Computed values

Calculations on a Zn atom (bonded to 4 O; 3.73 Å from the defect) at an O vacancy (charge 0; the missing O was bonded to 1 In, 1 Ga and 2 Zn; nearest metals Ga at 1.5 Å, In at 1.9 Å, Zn at 2.4 Å, Zn at 2.5 Å and Zn at 3.6 Å) in reduced-density amorphous InGaZnO4 (ρ = 5.24 g cm⁻³) with r2SCAN meta-GGA (remark: not checked against measurements; a learned potential made the glass; with the core hole its sign may differ) yield an initial-state Zn 1s binding-energy shift (relative to its element's mean in the defect-free film) of 0.24 eV and an initial-state Zn 1s binding-energy shift (relative to the same atom without the defect) of -0.05 eV.